At the ωB97M-V/SMD//B3LYP-D4 level, the aqueous cleavage of the Si-N bond of Si(OH)2-NH in the ring Si(OH)2NH(SiH2NH)3 (a cluster model of silicon nitride) by OH⁻ (3 further explicit waters, etchant at 1 mol/L, associative path) (remark: this method missed its lab check) shows an electronic complexation energy (reactant complex minus separated reactants) of -81.3 kJ mol⁻¹, an E$_{el}$(TS1) − E$_{el}$(separated reactants) for Si–O bond formation with H transfer of -26.0 kJ mol⁻¹, an electronic energy of adduct IM1 with respect to the separated reactants of -82.4 kJ mol⁻¹, a ΔE$_{elec}$ of the H-transfer transition state TS2 vs. separated reactants of -23.2 kJ mol⁻¹, an electronic energy change on forming the second intermediate (an adduct) from the isolated reactants of -28.4 kJ mol⁻¹ and an electronic energy of the third transition state relative to the separated reactants (Si-N breaks and 2 H transfers) of -19.1 kJ/mol.
According to ωB97M-V/SMD//B3LYP-D4, the wet-etch step in which aqueous OH⁻ cleaves the SiC or SiCO model cluster Si(CH$_{2}$SiH$_{3}$)$_{2}$F-CH$_{2}$SiH$_{3}$ at the Si-C bond (3 further explicit waters, etchant at 1 mol/L, associative path) (remark: this method missed its lab check) has an electronic complexation energy (reactant complex minus separated reactants) of -29.9 kJ mol⁻¹, an electronic energy of TS1 (Si–O bond formation) relative to the isolated reactants of -20.2 kJ mol⁻¹, an E$_{elec}$ rel. to isolated reactants (INT, adduct) of -58.7 kJ mol⁻¹, an electronic energy of the second transition state (Si–C bond breaking with hydrogen transfer) with respect to the isolated reactants of 35.9 kJ mol⁻¹ and an electronic energy of the post-reaction complex with respect to the separated reactants of -156.3 kJ mol⁻¹.
According to ωB97M-V/SMD//B3LYP-D4, the aqueous oxidation of the Si-H bond of Si(OSiH3)3-H (a cluster model of silicon's native oxide) by peracetic acid (3 further explicit waters, etchant at 1 mol/L, multistep oxidation) (remark: this method missed its lab check) has an electronic complexation energy (reactant complex minus separated reactants) of -38.9 kJ mol⁻¹, an E$_{el}$(TS1) − E$_{el}$(separated reactants) for Si–O bond formation with H transfer of 9.4 kJ mol⁻¹, an E$_{elec}$ rel. to isolated reactants (INT, adduct) of 1.7 kJ mol⁻¹, an electronic energy of the second transition state relative to the separated reactants (H-O forms, Si-H breaks, O-O breaks and H transfer) of 39.3 kJ/mol and an electronic energy of the post-reaction complex with respect to the separated reactants of -503.3 kJ mol⁻¹.
At the ωB97M-V/SMD//B3LYP-D4 level, the aqueous etch step in which water breaks the Si-H bond of SiGe (modeled as the cluster Si(GeH$_{3}$)(SiH$_{3}$)(OH)-H) (3 further explicit waters, in pure water, direct path with no adduct) (remark: this method missed its lab check) shows an electronic complexation energy (reactant complex minus separated reactants) of -34.9 kJ mol⁻¹, an electronic energy of the transition state relative to the separated reactants (Si-O forms, Si-H breaks and 3 H transfers) of 71.3 kJ/mol and an electronic energy of the post-reaction complex with respect to the separated reactants of -83.2 kJ mol⁻¹.
According to ωB97M-V/SMD//B3LYP-D4, the aqueous oxidation of the Si-Si bond of SiH2-SiH2 in the ring SiH2(SiH2)3 (a cluster model of amorphous silicon) by H2O2 (3 further explicit waters, etchant at 1 mol/L, one-step oxidation) (remark: this method missed its lab check) has an electronic complexation energy (reactant complex minus separated reactants) of -24.8 kJ mol⁻¹, an electronic energy of the transition state relative to the separated reactants (2 Si-O bonds form, Si-Si breaks, O-O breaks and 3 H transfers) of 67.6 kJ/mol and an electronic energy of the post-reaction complex with respect to the separated reactants of -556.7 kJ mol⁻¹.
According to ωB97M-V/SMD//B3LYP-D4, the aqueous cleavage of the Si-O bond of Si(CH3)(OH)2-OSiH3 (a cluster model of a low-k organosilicate) by NH2OH (by its O) (3 further explicit waters, etchant at 1 mol/L, associative path) (remark: this method missed its lab check) has an electronic complexation energy (reactant complex minus separated reactants) of -38.0 kJ mol⁻¹, an electronic energy of TS1 (Si–O bond formation) relative to the isolated reactants of -11.0 kJ mol⁻¹, an E$_{elec}$ rel. to isolated reactants (INT, adduct) of -22.4 kJ mol⁻¹, an electronic energy of the silicon–oxygen bond cleavage transition state (TS2) referenced to the infinitely separated reactants of 31.2 kJ mol⁻¹ and an electronic energy of the post-reaction complex with respect to the separated reactants of -21.4 kJ mol⁻¹.
According to ωB97M-V/SMD//B3LYP-D4, the B(OH)$_{2}$-OSi(OH)$_{3}$ + H$_{2}$PO$_{4}$⁻ reaction in water (B–O cleavage, borosilicate glass cluster model) (3 further explicit waters, etchant at 1 mol/L, associative path) (remark: this method missed its lab check) has an electronic complexation energy (reactant complex minus separated reactants) of -70.4 kJ mol⁻¹, an electronic energy of TS1 (B–O bond formation) relative to the isolated reactants of -45.8 kJ mol⁻¹, an electronic energy of adduct IM1 with respect to the separated reactants of -59.8 kJ mol⁻¹, a ΔE$_{elec}$ of the H-transfer transition state TS2 vs. separated reactants of -30.3 kJ mol⁻¹, an electronic energy change on forming the second intermediate (an adduct) from the isolated reactants of -36.9 kJ mol⁻¹ and a ΔE(TS3, B–O cleavage) relative to isolated reactants of -37.0 kJ mol⁻¹.
At the ωB97M-V/SMD//B3LYP-D4 level, Si–Ge bond cleavage in SiF$_{3}$-GeH$_{3}$ (a cluster model of SiGe) by HF$_{2}$⁻ in aqueous solution (3 further explicit waters, etchant at 1 mol/L, associative path) (remark: this method missed its lab check) shows an electronic complexation energy (reactant complex minus separated reactants) of -30.7 kJ mol⁻¹, an electronic energy of TS1 (Si–F bond formation) relative to the isolated reactants of -31.9 kJ mol⁻¹, an electronic energy of adduct IM1 with respect to the separated reactants of -78.0 kJ mol⁻¹, an electronic energy of the second transition state relative to the separated reactants (Si-F forms and H transfer) of -61.9 kJ/mol, an electronic energy change on forming the second intermediate (an adduct) from the isolated reactants of -86.5 kJ mol⁻¹ and a ΔE(TS3, Si–Ge cleavage) relative to isolated reactants of -43.7 kJ mol⁻¹.
At the ωB97M-V/SMD//B3LYP-D4 level, Si–O bond cleavage in Si(OSiH$_{3}$)(OH)$_{2}$-OSiH$_{3}$ (a cluster model of SiO$_{2}$) by NH$_{2}$O⁻ in aqueous solution (3 further explicit waters, etchant at 1 mol/L, associative path) (remark: this method missed its lab check) shows an electronic complexation energy (reactant complex minus separated reactants) of -102.9 kJ mol⁻¹, an electronic energy of TS1 (Si–O bond formation) relative to the isolated reactants of -53.5 kJ mol⁻¹, an E$_{elec}$ rel. to isolated reactants (INT, adduct) of -88.3 kJ mol⁻¹, an electronic energy of the silicon–oxygen bond cleavage transition state (TS2) referenced to the infinitely separated reactants of -46.2 kJ mol⁻¹ and an electronic energy of the post-reaction complex with respect to the separated reactants of -82.7 kJ mol⁻¹.
According to ωB97M-V/SMD//B3LYP-D4, the aqueous oxidation of the Ge-Ge bond of GeH2(GeH3)-GeH3 (a cluster model of germanium) by H2O2 with NH3 (3 further explicit waters, etchant at 1 mol/L, its parts already together, one-step oxidation) (remark: this method missed its lab check) has an electronic complexation energy (reactant complex minus separated reactants) of -30.2 kJ mol⁻¹ and an electronic energy of the post-reaction complex with respect to the separated reactants of -377.7 kJ mol⁻¹.
According to ωB97M-V/SMD//B3LYP-D4, the aqueous oxidation of the Ge-Ge bond of GeH3-GeH3 (a cluster model of germanium) by H2O2 (3 further explicit waters, etchant at 1 mol/L, one-step oxidation) (remark: this method missed its lab check) has an electronic complexation energy (reactant complex minus separated reactants) of -19.0 kJ mol⁻¹ and an electronic energy of the post-reaction complex with respect to the separated reactants of -383.0 kJ mol⁻¹.
At the ωB97M-V/SMD//B3LYP-D4 level, acid hydrolysis of the Si–O bond in the SiO$_{2}$ cluster model SiF$_{3}$-OSi(OSiH$_{3}$)$_{3}$ by aqueous H$_{3}$O⁺ (3 further explicit waters, etchant at 1 mol/L, associative path) (remark: this method missed its lab check; probably too high, as the hydronium must stay beside the bond) shows an electronic complexation energy (reactant complex minus separated reactants) of -33.5 kJ mol⁻¹, an electronic energy of TS1 (Si–O bond formation) relative to the isolated reactants of -25.3 kJ mol⁻¹, an electronic energy of adduct IM1 with respect to the separated reactants of -38.4 kJ mol⁻¹, a ΔE$_{elec}$ of the H-transfer transition state TS2 vs. separated reactants of -24.6 kJ mol⁻¹, an electronic energy change on forming the second intermediate (an adduct) from the isolated reactants of -34.5 kJ mol⁻¹ and an electronic energy change from the separated reactants to transition state 3 (hydrogen transfer) of -16.8 kJ mol⁻¹.